With vdW-DF-cx, we obtain for the TaNbN₂(112̄0) surface (space group P6̄m2) (4.4-Å-thick slab) (remark: doubtful: it includes the strain energy of another functional's geometry) a surface energy of 3.72 J/m².